Calculated properties

[r2SCAN+U] O30 Ti7 W6 (#1): total spin moment (SOC included) = 0.49 μB per formula unit
[r²SCAN] Hf1 Mg2 Ni9 (#166): total spin moment (SOC included) = 2.84 μB per formula unit